bare cubic-phase TaN(100) with a distortion, reaction RuCpEt(CO)2 → C9H9O2Ru* + H* (by C-H scission, on the surface's metal atoms; RuCpEt(CO)2 = dicarbonyl(cyclopentadienyl)(ethyl)ruthenium), 1.54 nm² cell | r2SCAN+rVV10 (remark: a structure isn't fully relaxed; the ideal slab's distortion is peculiar to this cell) | Bader charge of the reacting Ta atom at the transition state: 1.97 e | Bader charge of the reacting C atom at the transition state: -0.46 e | Bader charge of the reacting H atom at the transition state: -0.18 e